Simulation summary

Within AMSET without the carriers' screening of phonons (r2SCAN's bands fitted to HSE06's, with spin-orbit coupling), hexagonal ordered In0.25Ga0.75Se (P6_3mc) is found to have a μn at 900 K from AMSET of 79 cm²/Vs, a (S²σ)_max (n-type, T = 900 K, AMSET) of 13.7 μW/(cm K²), an AMSET-predicted Seebeck coefficient α at 900 K for 10¹⁹ cm⁻³ electron doping of -253 uV/K, a maximum figure of merit zT under electron doping at 900 K using an assumed lattice thermal conductivity of 0.47, an AMSET-calculated n-type mobility at 900 K along the axis with the second-highest mobility of 91 cm²/Vs and a polar optical phonon scattering rate of electrons in the pure crystal at 900 K of 89.1 per ps.